{"compound": "CaTa₂SbO₃N₃", "space_group": "R3, No. 146", "system": "(022̄1) face", "method": "r²SCAN", "surface energy σ [J m⁻²]": 0.92}
{"compound": "HgCd2SeS2", "space_group": "Cmc21", "method": "perturbation theory (r2SCAN)", "AMSET input high-frequency relative permittivity": 6.8}